Calculated properties

- CaGe3 (R-3m, No. 166): r2SCAN plasma frequency 5.50 eV, rms Fermi velocity 8.00 ×10⁵ m/s, resistivity times mean free path 14.7 ×10⁻¹⁶ Ω m², lowest plasma frequency 4.11 eV, highest plasma frequency 7.55 eV, resistivity times mean free path along best axis 9.17 ×10⁻¹⁶ Ω m²
- Cr3Mo2C2 (C2/m, No. 12): r2SCAN plasma frequency 3.52 eV, rms Fermi velocity 2.88 ×10⁵ m/s, resistivity times mean free path 12.3 ×10⁻¹⁶ Ω m², lowest plasma frequency 2.90 eV, highest plasma frequency 3.93 eV, resistivity times mean free path along best axis 10.1 ×10⁻¹⁶ Ω m²
- ordered Hf0.5Zr0.5AgGe2 (P4mm, No. 99): r2SCAN plasma frequency 4.43 eV, rms Fermi velocity 5.94 ×10⁵ m/s, resistivity times mean free path 15.9 ×10⁻¹⁶ Ω m², lowest plasma frequency 3.59 eV, highest plasma frequency 4.79 eV, resistivity times mean free path along best axis 14.0 ×10⁻¹⁶ Ω m²
- TcAcPO (P4/nmm, No. 129): r2SCAN plasma frequency 3.46 eV, rms Fermi velocity 4.20 ×10⁵ m/s, resistivity times mean free path 17.9 ×10⁻¹⁶ Ω m², lowest plasma frequency 0.40 eV, highest plasma frequency 4.23 eV, resistivity times mean free path along best axis 12.0 ×10⁻¹⁶ Ω m²
- GaAuNb4C2 (P-6m2, No. 187): r2SCAN plasma frequency 3.78 eV, rms Fermi velocity 4.81 ×10⁵ m/s, resistivity times mean free path 17.4 ×10⁻¹⁶ Ω m², lowest plasma frequency 1.72 eV, highest plasma frequency 4.47 eV, resistivity times mean free path along best axis 12.5 ×10⁻¹⁶ Ω m²
- YV6Ge6 (Immm): r2SCAN plasma frequency 2.47 eV, rms Fermi velocity 3.34 ×10⁵ m/s, resistivity times mean free path 28.1 ×10⁻¹⁶ Ω m², lowest plasma frequency 1.96 eV, highest plasma frequency 2.85 eV, resistivity times mean free path along best axis 21.4 ×10⁻¹⁶ Ω m²
- Rh5Ti4Sc (P4/mmm, No. 123): r2SCAN plasma frequency 4.03 eV, rms Fermi velocity 3.01 ×10⁵ m/s, resistivity times mean free path 9.92 ×10⁻¹⁶ Ω m², lowest plasma frequency 3.54 eV, highest plasma frequency 4.26 eV, resistivity times mean free path along best axis 8.97 ×10⁻¹⁶ Ω m²
- Rh6Ta2B (Fm-3m, No. 225): r2SCAN plasma frequency 3.15 eV, rms Fermi velocity 3.10 ×10⁵ m/s, resistivity times mean free path 16.5 ×10⁻¹⁶ Ω m²